Computed values

Within r2SCAN, an In atom (bonded to 6 O; 3.76 Å from the defect) at interstitial H (charge -1; as a hydroxyl; nearest metals In at 2.6 Å, Zn at 2.6 Å, Ga at 2.7 Å, Ga at 2.8 Å and In at 3.0 Å) in InGaZnO₄ in the amorphous state (remark: such values missed their lab check, which had only other elements; a learned potential made the glass; metals trap two of the electrons, and in HSE06 such forms are almost never as stable as charge +1; includes a lasting rearrangement of the glass; the sign means little, as η is near 1) is found to have a quadrupole coupling C_Q of ¹¹⁵In of -134 MHz and a field-gradient asymmetry η of 0.90.